Simulation summary

NaLiB2C2N2H6 [P-3m1, #164] | hybrid DFT (HSE06) | net spin moment: 0.0 μB per atom
Tl5Ag(PO4)2 [P1, #1] | r2SCAN+rVV10 | net spin moment: 0.0 μB per atom
Tm2Cd6Zn [C2/m] | DFT (r2SCAN) (remark: 4f moments left out) | net spin moment: 0.0 μB per atom
KMnInAs2 [P3m1, #156] | DFT (r2SCAN) | net spin moment: 0.0 μB per atom
LaPaO4 [P4/mmm, #123] | DFT (r2SCAN) | net spin moment: 0.0 μB per atom
Ti6BePb2 [P-62m] | DFT (r2SCAN) (remark: the magnetic order is undecided) | net spin moment: 0.0 μB per atom
IrBeSi [P4/nmm, #129] | DFT (r2SCAN) | net spin moment: 0.0 μB per atom
Cs2LiGaF6 [P-3m1, #164] | DFT (r2SCAN) | net spin moment: 0.0 μB per atom
Ra2YSbO6 [Fm-3m] | DFT (r2SCAN) | net spin moment: 0.0 μB per atom
SrAg2Sn2Te4 [R-3m, #166] | r2SCAN+rVV10 | net spin moment: 0.0 μB per atom
KGeI3 [P21, #4] | r2SCAN+rVV10 | net spin moment: 0.0 μB per atom
SrZnH4 [I41/a] | DFT (r2SCAN) | net spin moment: 0.0 μB per atom
KMgHF2 [Pmma, #51] | r2SCAN+rVV10 | net spin moment: 0.0 μB per atom
Mo4Rh3B4 [Fmmm, #69] | DFT (PBE) | net spin moment: 0.0 μB per atom
Sc3B4 [R-3m] | DFT-LDA | net spin moment: 0.0 μB per atom
CaHgSn [P63mc, #186] | DFT (r2SCAN) | net spin moment: 0.0 μB per atom
Ti2Au2Cd5 [I4/mmm, #139] | r2SCAN+rVV10 | net spin moment: 0.0 μB per atom
Pb2B2O5 [P-1, #2] | DFT (r2SCAN) | net spin moment: 0.0 μB per atom
Sc3AlH [Pm-3m] | DFT (r2SCAN) | net spin moment: 0.5 μB per atom
Au4GaSn3Sb [R3m, #160] | r2SCAN+rVV10 | net spin moment: 0.0 μB per atom
Ba4MoO4(PO4)2 [P-3m1, #164] | DFT (r2SCAN) | net spin moment: 0.0 μB per atom
PdBe3 [I4/mmm, #139] | DFT (r2SCAN) | net spin moment: 0.0 μB per atom
GaSeCl [Pnnm, #58] | r2SCAN+rVV10 | net spin moment: 0.0 μB per atom
Li2CaTiO4 [I-42m] | DFT (PBE) | net spin moment: 0.0 μB per atom
SrTaH3 [Pm-3m] | DFT (PBE) | net spin moment: 0.0 μB per atom
NiH [P63/mmc] | DFT (r2SCAN) | net spin moment: 0.0 μB per atom
ScGe2F7 [C2] | r2SCAN+D4 | net spin moment: 0.0 μB per atom
P2O3S2 [R3, #146] | DFT (r2SCAN) | net spin moment: 0.0 μB per atom
Pd4Zn2GaAl [R-3m, #166] | r2SCAN+rVV10 | net spin moment: 0.0 μB per atom
α-LiIO3 | r2SCAN+D4 | net spin moment: 0.0 μB per atom
Li5H4F [R3m, #160] | DFT (r2SCAN) | net spin moment: 0.0 μB per atom
InNbTe2 [P63/mmc, #194] | DFT (r2SCAN) | net spin moment: 0.0 μB per atom